Calculated properties

1. surface reaction Mo(PF3)6_ads → Mo(PF3)5_ads + PF3_ads on Mo3Si(110), Si termination: RPBE//rev-vdW-DF2 (remark: this method puts whole depositions too far uphill; a ligand is bound by another atom than usual) reaction energy (each species adsorbed separately) 0.46 eV
2. a-SiO2 (4.1 OH/nm²), surface O atom (bonded to Si, and to C of the adsorbate; 2.2 Å below the adsorbate-free surface's top heavy atom) beside reacted C2H4 (inserted into a surface Si-O bond), at a coverage of 0.69/nm²: HSE06 ΔSCF on r2SCAN+rVV10 geometries (remark: its lab check passed, but had no case like this; one small patch, and a learned potential made the glass; the surface is metastable, as it has a lower form; other products may be lower) core-level O 1s binding energy (from the vacuum level of the adsorbate-free surface, calibrated to one measured line) 538.09 eV, core-level O 1s binding-energy shift (relative to the substrate's own line) -0.08 eV
3. Mo(110)-(2×1)-O (θ = 1/2, 3-fold hollow sites), F atom (bonded to H, and to Mo of the surface; donating an H bond to O) of intact adsorbed HF, at a coverage of 0.89/nm²: r2SCAN+rVV10 (remark: at best metastable, as a reacted form is lower) bond length F-H 0.98 Å, bond length F-Mo (to the surface) 2.39 Å, hydrogen-bond length from H to its acceptor (donated to O) 1.53 Å, height above the adsorbate-free surface's top heavy atom 1.2 Å
4. gaseous CuCl(PEt3): PBE0-D3(BJ) Cu-Cl distance (centre to ligand) 2.081 Å, Cu-P distance (centre to ligand) 2.146 Å, intrinsic atomic orbital charge on the central Cu 0.46 e, Bader charge on the central Cu 0.38 e